Computed values

Within PBEsol on r2SCAN+rVV10 geometries, Mg substituting for Al paired with O substituting for N at the 180° domain wall on (101̄0) in wurtzite AlN (IDB*-type inversion domain wall (zigzag), defect in the 0 charge state at (0.333, 0.667, 0) and (-0.333, 0.333, 0) of the non-polar reference cell, areal defect density 1/185 Å⁻², flat-wall migration) (remark: not checked against measurements) is found to have an overall barrier to wall passage through the defect, lower-barrier direction of 5.808 eV, an overall barrier to wall passage through the defect, higher-barrier direction of 5.808 eV and a total barrier to moving the same area of domain wall with no defect present of 5.594 eV.
Within HSE06 on r2SCAN+rVV10 geometries, Gd-for-Hf substitution at the (110)-plane 180° ferroelectric domain wall in o-phase (Pca2_1) Hf₀.₅Zr₀.₅O₂ (tetragonal mode flipped across the wall, polar layers aligned, alternating cation planes along c, charge state -1, fractional position (0, 0, 0) in the non-polar parent cell, 1 defect per 74 Å² of wall, O passing through the cation plane as the wall moves) (remark: not checked against measurements; depends on the cell's width; uncorrected for its images' field, which can attract the wall) is found to have an overall barrier to wall passage through the defect, lower-barrier direction of 0.377 eV and an overall barrier to wall passage through the defect, higher-barrier direction of 0.430 eV.